DFT results

1. NiNb4As in P4/mcc, (101) slab, 5.8-Å-thick slab: r2SCAN meta-GGA surface energy 2.1 J/m²
2. Ga4N3P in I-42m, neutral N-site vacancy (site 1 of 2), periodic cell with 32 atoms: DFT (PBEsol) theoretical largest eigenvalue gap in the neighborhood of the Fermi level 1.087 eV, theoretical E_LUMO − E_HOMO 0.000 eV
3. SnGe4Se2Te3 in R3m: HSE06 hybrid DFT heat of formation -0.1 eV/atom
4. ZnRh2Sr in R-3m: DFT (PBEsol) heat of formation -0.2 eV/atom